DFT (r2SCAN) run on Mn at the Σ3(111)[11̄0] symmetric tilt CTB of fcc Ir, solute coverage 1.3 atoms/nm² (remark: this method missed its lab check) finished: segregation energy at the most stable site, relative to the most stable site in bulk Ir (negative = bound) = -0.14 eV
HSE06 on r2SCAN geometries run on amorphous In-Zn mixed oxide with a molar In-to-Zn ratio of 1:5, O atom (bonded to 4 Zn; 2.85 Å from the defect) at an O vacancy holding two H (charge 0; as two H on metals; the missing O was bonded to 2 In and 2 Zn; nearest metals Zn at 2.1 Å, Zn at 2.1 Å, In at 2.2 Å, In at 2.8 Å and Zn at 3.2 Å) (remark: such values missed their lab check; a learned potential made the glass; the sign means little, as η is near 1) finished: ¹⁷O quadrupolar coupling constant C_Q = 1.54 MHz
DFT (r2SCAN) run on InP:N (F-43m, N_N = 3.1×10²⁰ cm⁻³, 1.56% of P sites), r2SCAN+rVV10 cell dimensions of the dopant-free crystal, periodic dopants in the neutral charge state, local point group -43m (remark: not checked against measurements) finished: ⟨dNN⟩ around N = 2.249 Å, N off-center displacement = 0.00 Å, average first-shell distance around the replaced atom in the undoped lattice = 2.549 Å
DFT (r2SCAN) run on silicon diffusion along the Σ5 (210)[001] symmetric tilt grain boundary in fcc rhodium (remark: this method missed its lab check) finished: activation enthalpy of diffusion in the [001] direction, including any defect formation enthalpy = 1.48 eV, activation enthalpy of diffusion in the [12̄0] direction, including any defect formation enthalpy = 2.22 eV, activation energy difference relative to bulk diffusion, along the easiest direction = -1.38 eV, segregation-corrected activation energy difference, Qgb + E_seg − Q_bulk (easiest direction) = -2.29 eV
r2SCAN+rVV10 run on ZrO₂ in the monoclinic P21/c phase, Sc substituting on 3.12% of cation sites and H on 1.56% of anion sites, fully relaxed Zr₃₁ScO₆₃H supercell, one special quasi-random structure finished: Q_Bader(Sc), mean = 2.11 e, Q_Bader(Zr), mean = 2.68 e, Q_Bader(O), mean = -1.34 e, Q_Bader(H), mean = -0.63 e
r2SCAN-D4//ωB97X-D3(BJ) run on the gas-phase dissociative electron attachment e⁻ + Co(CO)2(NO)(PMe3) → Co(CO)2(PMe3)⁻ + NO (remark: not checked against measurements; the double hybrid and the other functionals disagree) finished: thermodynamic threshold energy at 0 K = 1.67 eV
DD-PBE0 on HSE06 geometries run on diamond-cubic germanium, copper at a substitutional site, at the measured lattice, charge -1, spin 1, about C3v symmetry, nucleus: Ge with 4 Ge at 2.45 to 2.46 Å, 3.96 Å from the atom with the most spin, mean of 6 alike (remark: the ground state is unsure; probably depends on the cell's size; sensitive to the k-mesh; rough, as it's sensitive to the k-mesh; the isotropic part lacks core polarization) finished: isotropic ⁷³Ge hyperfine constant = -3.27 MHz, anisotropic ⁷³Ge hyperfine coupling constant b (A∥ = a + 2b) = -1.06 MHz
PBEsol on HSE06 geometries run on zinc-blende gallium(III) phosphide, technetium substitutional on gallium, charge -1, spin 1/2, about C3v symmetry, nucleus: P with 1 Tc at 2.29 Å and 3 Ga at 2.34 to 2.37 Å, 2.29 Å from the atom with the most spin, mean of 3 alike (remark: the isotropic part lacks core polarization; in a test radical the isotropic part was over 25% off the all-electron value) finished: isotropic component of the phosphorus-31 hyperfine tensor = -19.9 MHz, ³¹P anisotropic hyperfine coupling constant b (A∥ = a + 2b) = -0.60 MHz